Q: What does HSE06-D3(BJ)//r²SCAN+rVV10 give for the reaction Ni(CH3CN)2* + 2 Cl* → Ni vacancy + NiCl2(CH3CN)2(g) at a top Ni atom (originally bonded to 5 Cl) on NiCl2(10-14) (1.44 nm² cell) (remark: not checked against measurements; another spin state is close in energy)?
A: The etch product desorption energy is 2.40 eV.